Calculated properties

LDA gives MgHgZnTe3 (P3m1) (-4.5% biaxial strain in the (0001) plane) a volume of 29 Å³/atom.

rSCAN predicts that C15 CaAl2 (Fd-3m) has a density of states within about 0.2 eV of the Fermi level of 0.432 states/eV per atom.

r2SCAN predicts that ordered Ge0.75Si0.25O2 (No. 5) (ε_biax = +1% in the (001) plane) has a lattice constant a of 7.116 Å, a lattice constant b of 7.109 Å, a lattice constant c of 7.005 Å, a density of 3.505 g/cm³, a mean distance to the nearest neighbour of 1.694 Å and a shortest distance from Si to its first shell of neighbours of 1.622 Å.

rVV10 predicts that Pb2SiN2Cl2 (No. 12) (at 2 gigapascals) has a longest distance from N to its first shell of neighbours of 1.642 Å and a change in volume of -5.775 %.

PET-MAD-S 1.6 (machine-learned potential) gives Al2PAs (Ima2) a bulk modulus of 73 GPa.

PET-MAD-S 1.6 (machine-learned potential) gives ordered Zn3P1.5As0.5 (No. 166) a lowest optical phonon at the zone centre (negative if imaginary) of -37.14 cm⁻¹.

PBE+D3(BJ) predicts that ordered In0.25Ga0.75Se (No. 156) has a volume of 26 Å³/atom.

r2SCAN predicts that ordered Sn0.625Si0.375 (No. 215) has a formation energy of 0.1 eV/atom.